First-principles data

At the DFT-PBEsol level, B5N3As2 (#44) (same cell size and shape as B5N3P2) (remark: doubtful) shows a refractive index at 589 nm of 2.812.